Ti6BSn2 [P-62m]
functional: PET-OMat-S (machine-learned potential)
ΔE_f: -0.42 eV per atom